DFT results

r2SCAN+rVV10 gives Ca8PbBi5 in No. 82 an average volume per atom of 31.8 Å3/atom.
a photodiode's simulation (drift-diffusion, with HSE06's gap and AMSET on r2SCAN's bands) predicts that Ag2InGaO4 in No. 166 (wavelength: 355, thickness: 2000, diameter: 80, bias: 5, gap: HSE06, bands: semilocal) has a PD bandwidth of 2.85 GHz, a quantum efficiency η at λ = 355 nm of 73 %, a bandwidth × quantum efficiency of 2.09 GHz and a photodiode saturation current density of 428.2 A/cm².
r²SCAN gives CaV4Se8 in No. 216 an average volume per atom of 22.9 Å3/atom.
r²SCAN predicts that bridgmanite (MgSiO3) in Pnma has a formation energy of -2.87 eV per atom. Experimentally, it has a formation enthalpy of -1445.1 kJ/mol (perovskite (orthorhombic), 298 K).
r2SCAN+rVV10 gives RbAlF4 in No. 189 a maximum acousto-optic figure of merit M2 for longitudinal waves of 1.46 10⁻¹⁵ s³/kg, a largest Brillouin scattering figure of merit n⁷p²/ρv of 37.1 10⁻⁹ m² s/kg, an orientation-averaged dn/dp of 7.18 10⁻³ per GPa and a max. stress optical coefficient (SOC) of 0.76 per TPa.
r²SCAN predicts that Na3Ga3Te2O12 garnet has an average volume per atom of 11.8 Å3/atom.
r²SCAN gives Ca2LaN in No. 129 (remark: the magnetic order is undecided) a total magnetic moment per atom of 0.13 μB/atom.
r2SCAN+rVV10 predicts that Al2Ge2O7 in No. 15 has a maximum directional lattice thermal conductivity at room temperature from the Boltzmann transport equation with r2SCAN of 12.00 W m-1 K-1.
optB86b-vdW predicts that BiSb3Te6 in No. 160 has a formation energy of -0.14 eV per atom.
Boltzmann equation in the hybrid HSE06 predicts that Ca2Sc2Pb2O in I4/mmm has a ratio of coherences' conductivity κC to total lattice thermal conductivity at room temperature (Boltzmann equation, HSE06) of 4.13 % and a mean relative phonon linewidth at room temperature (HSE06) of 2.6 %.
r2SCAN+rVV10 with the gap of HSE06, with independent particles predicts that Mg3Ga2Se6 in R3 has a largest principal refractive index in the long-wavelength limit of 2.31 and a WDD single-effective-oscillator energy Eo of 5.9 eV.
r2SCAN+U gives Na3CuFe2O6 in C2/m a calculated Eg of 0.99 eV.
HSEsol gives B3 MgS a clamped-ion dielectric permittivity ε(∞) of 3.80, a min ω_opt(Γ) of 339 cm-1 and a maximum zone-center phonon frequency with LO-TO splitting of 436 cm-1. In the lab, MgS (rock-salt, Fm-3m) shows an electronic permittivity of 5.11.
r²SCAN predicts that ScRh2Sn2 in No. 129 has a total magnetic moment per atom of 0.00 μB/atom.
r²SCAN gives HoWB4 in No. 55 an average volume per atom of 10.5 Å3/atom.
G0W0@r2SCAN predicts that SrHgSn in No. 186 has a quasiparticle band narrowing at the Fermi energy (G₀W₀ on top of r²SCAN) of -3 %, a G0W0 occupied bandwidth (r2SCAN starting point) of 6.23 eV and a quasiparticle renormalization factor Z at EF from G₀W₀ on top of r²SCAN of 0.736.